- GdNpTe4 [Imm2]: r2SCAN (remark: the magnetic order is undecided) net magnetic moment μ 1.76 Bohr magnetons per atom
- Mn2Ni [Pnma]: r2SCAN net magnetic moment μ 0.00 Bohr magnetons per atom